DFT results

When Si substituting for Mo at the asymmetric 60° grain boundary (-9 3 4)/(-5 -1 20) in C11b MoSi2 (lowest arrangement found, 3.32 antisite atoms per nm²) is calculated with DFT-r2SCAN (remark: not checked against measurements; a lower structure may exist), the ⟨E_seg⟩ per antisite atom (bulk MoSi2 substitutional reference, negative if bound) is -3.81 eV.